First-principles data

r2SCAN gives decohesion at a (10-10) layer of boron atoms substituting for nitrogen in hexagonal TaN (tantalum nitride) [P-6m2, no. 187] (WC-type structure, 2.95 B per nm² or 1 per 4 primitive cells of the plane, neutral cell, cut between atomic planes 1.70 Å apart, with N outermost on one side and Ta on the other) (remark: r2SCAN probably overstates the clean faces' magnetism; the guest affects this cut only indirectly) a rigid-body separation energy E_sep at a crack opening of 2.2 Å of 5.930 J/m^2 and an unrelaxed W_sep at large separation of 6.159 J/m^2.
r2SCAN predicts that (100) cleavage through a layer of interstitial H in monoclinic Ga2O3 (gallium oxide) [C2/m, no. 12] (β-gallia-type structure, axes b < c < a, β = 104°, 11.29 H per nm² or 2 per primitive cell of the plane, neutral cell, cut between atomic planes 1.83 Å apart, with O outermost on both sides) (remark: the guests' form in the crystal is probably only metastable) has a rigid-body separation energy E_sep at a crack opening of 2.2 Å of 1.100 J/m^2 and an unrelaxed W_sep at large separation of 1.165 J/m^2.
r2SCAN predicts that cleavage through a sheet of Cu on Mo sites in the (001) plane of MoSi2 [I4/mmm] (C11b structure, 2.44 Cu per nm² or 1 per 4 primitive cells of the plane, neutral cell, cut between atomic planes 1.33 Å apart, with Si outermost on both sides) has a rigid-body separation energy E_sep at a crack opening of 2.2 Å of 3.905 J/m^2 and an unrelaxed W_sep at large separation of 4.223 J/m^2.